Computed values

MnCaF₄ in I4/mcm, +2.4% (001) biaxial strain
functional: SevenNet-l3i5 (machine-learned potential)
E_strained − E_unstrained: 6.433 meV atom⁻¹
average in-plane stress (tensile positive): 3.096 GPa

marcasite-type RuSb₂, +1% (001) biaxial strain
functional: DFT-r2SCAN
E_strained − E_unstrained: 4.192 meV atom⁻¹
average in-plane stress (tensile positive): 3.140 GPa

InGaN2 in P3m1, +1.5% biaxial strain in the (11-20) plane
functional: GFN1-xTB (tight binding)
E_strained − E_unstrained: 3.259 meV atom⁻¹
average in-plane stress (tensile positive): 2.301 GPa

1T-HfS₂ in P-3m1, ε_biax = -3% in the (0001) plane, all other strains zero
functional: DFT (LDA)
E_strained − E_unstrained: 23.15 meV atom⁻¹
average in-plane stress (tensile positive): -6.438 GPa

GaB4P5 in Cm, +1.2% shear strain between [001] and [010]
functional: PET-MAD-S 1.6 (machine-learned potential)
E_strained − E_unstrained: 0.620 meV atom⁻¹
shear component of the stress tensor: 1.304 GPa

K2PdC2 in P-3m1, -0.75% biaxial strain in the (10-10) plane
functional: DFT-PBE
E_strained − E_unstrained: 1.308 meV atom⁻¹
average in-plane stress (tensile positive): -1.108 GPa

SnMg₂GeO₆ in R3, +0.8% [1-100] uniaxial strain
functional: rigid-ion Morse (force field)
E_strained − E_unstrained: 0.541 meV atom⁻¹
σ (uniaxial, tension positive): 2.030 GPa

NbTaK₆Se₁₆ in C2, -2% (001) biaxial strain
functional: SevenNet-0 (machine-learned potential)
E_strained − E_unstrained: 0.605 meV atom⁻¹
average in-plane stress (tensile positive): -0.161 GPa

CoMn₄Li₇O₁₂ in C2, -1% (001) biaxial strain
functional: PET-OMat-S (machine-learned potential)
remark: not the ground state
E_strained − E_unstrained: 1.781 meV atom⁻¹
average in-plane stress (tensile positive): -3.279 GPa

TlO₄Cl in F-43m, ε_biax = +3% in the (001) plane, all other strains zero
functional: DFT (LDA)
E_strained − E_unstrained: 5.539 meV atom⁻¹
average in-plane stress (tensile positive): 1.630 GPa

Ti₃ZnLa₂O₁₀ in I-4m2, +1.6% (110) biaxial strain
functional: PET-OMAD-S (machine-learned potential)
E_strained − E_unstrained: 3.983 meV atom⁻¹
average in-plane stress (tensile positive): 3.244 GPa

trigonal GeSb₄Te₇, -0.5% (0001) biaxial strain
functional: rev-vdW-DF2
E_strained − E_unstrained: 0.354 meV atom⁻¹
average in-plane stress (tensile positive): -0.360 GPa

SnAu₃Pd in P3m1, -2.25% (0001) biaxial strain
functional: DFT-r2SCAN
remark: doubtful
E_strained − E_unstrained: 8.030 meV atom⁻¹

HgCd₅S₂Se₄ in P3m1, +1.6% (0001) biaxial strain
functional: DFT (LDA)
E_strained − E_unstrained: 3.859 meV atom⁻¹
average in-plane stress (tensile positive): 1.459 GPa

GaS, 2D sheet, +4.8% equibiaxial in-plane strain
functional: PBEsol+D3(BJ)
E_strained − E_unstrained: 38.16 meV atom⁻¹
mean in-plane 2D stress (positive = tensile): 4.420 N/m

AuCo₃ in Pm-3m, +3% [111] uniaxial strain
functional: EAM (force field)
E_strained − E_unstrained: 7.228 meV atom⁻¹
σ (uniaxial, tension positive): 6.148 GPa

SnSi₇ in Cm, +4.5% [100] uniaxial strain
functional: DFT-r2SCAN
E_strained − E_unstrained: 19.47 meV atom⁻¹
σ (uniaxial, tension positive): 6.375 GPa

LiNaS₂ in P6₃/mmc, -3% (0001) biaxial strain
functional: revTPSS
E_strained − E_unstrained: 9.284 meV atom⁻¹
average in-plane stress (tensile positive): -2.542 GPa

WMoS2Se2 in P3m1, -2.4% biaxial strain in the (0001) plane
functional: rev-vdW-DF2
E_strained − E_unstrained: 18.06 meV atom⁻¹
average in-plane stress (tensile positive): -6.468 GPa

CO₂ in Ima2, +1% (010) biaxial strain
functional: DFT-PBEsol
E_strained − E_unstrained: 1.671 meV atom⁻¹
average in-plane stress (tensile positive): 3.131 GPa

Ni₂Pd₂SiGe₃ in Pm, +1.5% [100] uniaxial strain
functional: MACE-MPA-0 (machine-learned potential)
E_strained − E_unstrained: 0.943 meV atom⁻¹
σ (uniaxial, tension positive): 1.365 GPa

Sb₂S₃, 2D sheet, +1% equibiaxial in-plane strain
functional: PW91
E_strained − E_unstrained: 1.255 meV atom⁻¹
mean in-plane 2D stress (positive = tensile): 0.973 N/m

HfLi₈O₆ in R-3, -0.8% (0001) biaxial strain
functional: AM05
remark: doubtful: it includes the strain energy of another functional's geometry
E_strained − E_unstrained: 1.445 meV atom⁻¹

In₂GeSiO₇ in Cm, strained +6.75% in shear between [001] and [010]
functional: MACE-MPA-0 (machine-learned potential)
E_strained − E_unstrained: 12.74 meV atom⁻¹
shear component of the stress tensor: 4.662 GPa

GeSi₅C₅Sn in Pm, -2% (001) biaxial strain
functional: PET-MAD-S 1.6 (machine-learned potential)
E_strained − E_unstrained: 12.04 meV atom⁻¹
average in-plane stress (tensile positive): -7.859 GPa

SnSiO₄ in Cmmm, +2.4% (001) biaxial strain
functional: DFT-PBEsol
E_strained − E_unstrained: 13.37 meV atom⁻¹
average in-plane stress (tensile positive): 8.785 GPa

AlGa₃In₂P₆ in Cm, +3% [010] uniaxial strain
functional: DFT-PBEsol
E_strained − E_unstrained: 6.610 meV atom⁻¹
σ (uniaxial, tension positive): 3.209 GPa

Hf2ZrTiO8 in Cm, -1.5% uniaxial strain along [001]
functional: PET-OMat-S (machine-learned potential)
E_strained − E_unstrained: 2.279 meV atom⁻¹
σ (uniaxial, tension positive): -3.618 GPa

AlCuC₂O₆ in R-3, ε_biax = +1.5% in the (0001) plane, all other strains zero
functional: DFT-PBEsol
E_strained − E_unstrained: 4.282 meV atom⁻¹
average in-plane stress (tensile positive): 4.896 GPa

Al₃InN₄ in Pm, +3% (001) biaxial strain
functional: DFT-PBE
remark: doubtful
E_strained − E_unstrained: 21.43 meV atom⁻¹

W₂S₃Te in Imm2, under uniaxial strain of +1% in the [100] direction, other dimensions fixed
functional: rev-vdW-DF2
E_strained − E_unstrained: 1.277 meV atom⁻¹
σ (uniaxial, tension positive): 1.987 GPa

InScN₂ in P4/mmm, strained +2.25% in shear between [100] and [001]
functional: MACE-MPA-0 (machine-learned potential)
E_strained − E_unstrained: 2.315 meV atom⁻¹
shear component of the stress tensor: 2.686 GPa